Calculated properties

An O atom (bonded to 1 In, 1 Ga and 1 Zn at 1.84 to 2.13 Å) in amorphous InGaZnO4 (cooled at 3 K/ps) (defect-free, quenched sample 4) was studied in LAK on r2SCAN geometries (remark: such values missed their lab check; a learned potential made the glass; the sign means little, as η is near 1), where its quadrupole coupling C_Q of ¹⁷O equals -4.17 MHz.